{"formula": "ZrSn2S2Se4", "sg": "P3m1", "xc": "r²SCAN+D3(BJ)", "remark": "without LO-TO splitting", "highest-frequency Γ mode without LO–TO splitting [cm^-1]": 324}